compound & symmetry & system & functional & remark & result \\
\hline
bixbyite In2O3 & Ia-3 & C on O's site next to Ti on In's site, charge +1, C1 symmetry, atom: the defect's C, with 1 O, 1 Ti and 2 In as neighbours & DFT-r2SCAN & - & ω$_E$ (stiffest axis, all other atoms clamped) 741 1/cm; ν̃_E (intermediate-stiffness axis, all other atoms fixed) 540 1/cm; Einstein-oscillator wavenumber ν̃_E for one atom vibrating along its axis of smallest force constant in an otherwise rigid lattice 449 1/cm \\
hexagonal GaN & - & B-Be pair (B$_\text{Ga}$–Be$_\text{i}$), charge 0, C1 but nearly Cs symmetry, atom: the defect's Be, with 2 N, 1 B and 1 Ga as neighbours & DFT-r2SCAN & - & ω$_E$ (stiffest axis, all other atoms clamped) 835 1/cm; ν̃_E (intermediate-stiffness axis, all other atoms fixed) 670 1/cm; Einstein-oscillator wavenumber ν̃_E for one atom vibrating along its axis of smallest force constant in an otherwise rigid lattice 384 1/cm \\
4H-SiC & - & S-S pair (S$_\text{C}$–S$_\text{C}$), 4H polytype, charge +1, Cs symmetry, atom: the defect's S, with 4 Si as neighbours & RPBE at r2SCAN's lattice & - & ω$_E$ (stiffest axis, all other atoms clamped) 414 1/cm \\
cubic Sc$_2$O$_3$ & - & Al-Zr pair (Al$_\text{Sc}$–Zr$_\text{Sc}$), charge 0, C1 symmetry, atom: the defect's Al, with 6 O as neighbours & PBEsol at r2SCAN's lattice & - & ω$_E$ (stiffest axis, all other atoms clamped) 404 1/cm \\
ferroelectric orthorhombic HfO$_2$ & - & C-C pair (C$_\text{O}$–C$_\text{O}$), charge 0, at a 4-fold site of O, C1 symmetry, atom: one of the defect's two C, with 1 C and 4 Hf as neighbours & DFT-r2SCAN & - & ω$_E$ (stiffest axis, all other atoms clamped) 1024 1/cm; ν̃_E (intermediate-stiffness axis, all other atoms fixed) 742 1/cm; Einstein-oscillator wavenumber ν̃_E for one atom vibrating along its axis of smallest force constant in an otherwise rigid lattice 430 1/cm \\
HfZrO$_4$ & Pc, monoclinic & Al atom occupying a Zr lattice site (Al$_\text{Zr}$), polar orthorhombic phase, Hf and Zr in alternate (001) planes, charge -1, C1 symmetry, atom: the defect's Al, with 6 O as neighbours & HSE06 at r2SCAN's lattice & - & highest local vibrational mode (LVM) frequency with only this atom allowed to move (96-site supercell, single-k-point sampling) 369 1/cm \\
β-Ga2O3 & C2/m & P on O's site, charge +1, at a 3-fold site of O, Cs symmetry, atom: the defect's P, with 1 O and 3 Ga as neighbours & RPBE at r2SCAN's lattice & - & ω$_E$ (stiffest axis, all other atoms clamped) 480 1/cm \\
w-AlN & - & Si atom occupying an Al lattice site (Si$_\text{Al}$), charge -1, Cs symmetry, atom: the defect's Si, with 3 N and 2 Al as neighbours & HSE06 at r2SCAN's lattice & - & ω$_E$ (stiffest axis, all other atoms clamped) 543 1/cm \\
cubic AlAs & - & Si-Te pair (Si$_\text{Al}$–Te$_\text{As}$), charge 0, C3v symmetry, atom: the defect's Si, with 3 As and 3 Al as neighbours & DFT-r2SCAN & - & ω$_E$ (stiffest axis, all other atoms clamped) 321 1/cm; ν̃_E (intermediate-stiffness axis, all other atoms fixed) 321 1/cm; Einstein-oscillator wavenumber ν̃_E for one atom vibrating along its axis of smallest force constant in an otherwise rigid lattice 233 1/cm \\
h-BN & P6$_3$/mmc, hexagonal & C-vacancy pair (C$_\text{B}$–V$_\text{N}$), at the measured lattice, charge 0, Cs symmetry, atom: the defect's C, with 2 N as neighbours & DFT-PBEsol & - & ω$_E$ (stiffest axis, all other atoms clamped) 988 1/cm \\
rutile (TiO$_2$) & - & Mg-H pair (Mg$_\text{Ti}$–H$_\text{i}$), charge -1, C1 symmetry, atom: the defect's H, with 1 O and 1 Ti as neighbours & DFT-r2SCAN & the perfect host has unstable modes in r2SCAN & ω$_E$ (stiffest axis, all other atoms clamped) 3451 1/cm; ν̃_E (intermediate-stiffness axis, all other atoms fixed) 1029 1/cm; Einstein-oscillator wavenumber ν̃_E for one atom vibrating along its axis of smallest force constant in an otherwise rigid lattice 688 1/cm \\
C & Fd$\bar{3}$m, cubic & B-O pair (B$_\text{C}$–O$_\text{C}$), charge -2, C1 symmetry, atom: the defect's B, with 1 O and 3 C as neighbours & HSE06 at r2SCAN's lattice & - & ω$_E$ (stiffest axis, all other atoms clamped) 1034 1/cm \\
monoclinic ZrO$_2$ & - & Si-O pair (Si$_\text{Zr}$–O$_\text{i}$), charge -2, at a 3-fold site of O, C1 symmetry, atom: the defect's O, with 3 Zr and 2 O as neighbours & DFT-r2SCAN & - & ω$_E$ (stiffest axis, all other atoms clamped) 573 1/cm; ν̃_E (intermediate-stiffness axis, all other atoms fixed) 497 1/cm; Einstein-oscillator wavenumber ν̃_E for one atom vibrating along its axis of smallest force constant in an otherwise rigid lattice 334 1/cm \\
α-quartz GeO$_2$ & - & N-P pair (N$_\text{O}$–P$_\text{Ge}$), charge 0, C1 symmetry, atom: the defect's N, with 1 P and 1 Ge as neighbours & DFT-r2SCAN & - & ω$_E$ (stiffest axis, all other atoms clamped) 1133 1/cm; ν̃_E (intermediate-stiffness axis, all other atoms fixed) 546 1/cm; Einstein-oscillator wavenumber ν̃_E for one atom vibrating along its axis of smallest force constant in an otherwise rigid lattice 304 1/cm \\
zincblende InP & - & Mg-H pair (Mg$_\text{In}$–H$_\text{i}$), charge 0, C3v symmetry, atom: the defect's Mg, with 1 H and 3 P as neighbours & DFT-r2SCAN & the cell may be too small & ω$_E$ (stiffest axis, all other atoms clamped) 317 1/cm; ν̃_E (intermediate-stiffness axis, all other atoms fixed) 316 1/cm; Einstein-oscillator wavenumber ν̃_E for one atom vibrating along its axis of smallest force constant in an otherwise rigid lattice 172 1/cm \\
rocksalt MgO & - & B-Ti pair (B$_\text{Mg}$–Ti$_\text{Mg}$), charge +1, C1 symmetry, atom: the defect's B, with 3 O and 3 Mg as neighbours & DFT-r2SCAN & - & ω$_E$ (stiffest axis, all other atoms clamped) 1034 1/cm; ν̃_E (intermediate-stiffness axis, all other atoms fixed) 994 1/cm; Einstein-oscillator wavenumber ν̃_E for one atom vibrating along its axis of smallest force constant in an otherwise rigid lattice 640 1/cm \\
cubic Y$_2$O$_3$ & - & N-vacancy pair (N$_\text{O}$–V$_\text{Y}$), charge -3, C1 symmetry, atom: the defect's N, with 3 Y as neighbours & DFT-r2SCAN & - & ω$_E$ (stiffest axis, all other atoms clamped) 561 1/cm; ν̃_E (intermediate-stiffness axis, all other atoms fixed) 422 1/cm; Einstein-oscillator wavenumber ν̃_E for one atom vibrating along its axis of smallest force constant in an otherwise rigid lattice 280 1/cm \\
Si-I & - & S-Se pair (S$_\text{Si}$–Se$_\text{Si}$), charge +1, C3v symmetry, atom: the defect's S, with 3 Si as neighbours & HSE06 at r2SCAN's lattice & - & highest local vibrational mode (LVM) frequency with only this atom allowed to move (64-site supercell, single-k-point sampling) 305 1/cm \\
zincblende CdTe & - & As-Cl pair (As$_\text{Te}$–Cl$_\text{Te}$), charge 0, Cs symmetry, atom: the defect's Cl, with 3 Cd as neighbours & HSE06 at r2SCAN's lattice & the structure may be metastable in r2SCAN & highest local vibrational mode (LVM) frequency with only this atom allowed to move (64-site supercell, single-k-point sampling) 120 1/cm \\
sapphire (Al$_2$O$_3$) & - & Na atom occupying an Al lattice site (Na$_\text{Al}$), charge +1, C3 symmetry, atom: the defect's Na, with 6 O as neighbours & DFT-r2SCAN & the ground state's spin is unsure; a nearby empty level may soften the modes too much & ω$_E$ (stiffest axis, all other atoms clamped) 362 1/cm; ν̃_E (intermediate-stiffness axis, all other atoms fixed) 361 1/cm; Einstein-oscillator wavenumber ν̃_E for one atom vibrating along its axis of smallest force constant in an otherwise rigid lattice 280 1/cm \\
zincblende GaP & - & O-H pair (O$_\text{P}$–H$_\text{i}$), charge 0, C3v symmetry, atom: the defect's O, with 1 H and 3 Ga as neighbours & DFT-r2SCAN & the cell may be too small & ω$_E$ (stiffest axis, all other atoms clamped) 426 1/cm; ν̃_E (intermediate-stiffness axis, all other atoms fixed) 425 1/cm; Einstein-oscillator wavenumber ν̃_E for one atom vibrating along its axis of smallest force constant in an otherwise rigid lattice 293 1/cm \\
B4 ZnO & - & Na-S pair (Na$_\text{Zn}$–S$_\text{O}$), charge +3, C1 but nearly Cs symmetry, atom: the defect's S, with 2 O, 1 Zn and 1 Na as neighbours & DFT-r2SCAN & further local modes may be missing & ω$_E$ (stiffest axis, all other atoms clamped) 498 1/cm; ν̃_E (intermediate-stiffness axis, all other atoms fixed) 468 1/cm; Einstein-oscillator wavenumber ν̃_E for one atom vibrating along its axis of smallest force constant in an otherwise rigid lattice 308 1/cm \\
zincblende GaAs & F$\bar{4}$3m, cubic & O-vacancy pair (O$_\text{As}$–V$_\text{Ga}$), charge -2, C3v symmetry, atom: the defect's O, with 3 Ga as neighbours & DFT-r2SCAN & the cell may be too small & ω$_E$ (stiffest axis, all other atoms clamped) 389 1/cm; ν̃_E (intermediate-stiffness axis, all other atoms fixed) 389 1/cm; Einstein-oscillator wavenumber ν̃_E for one atom vibrating along its axis of smallest force constant in an otherwise rigid lattice 258 1/cm \\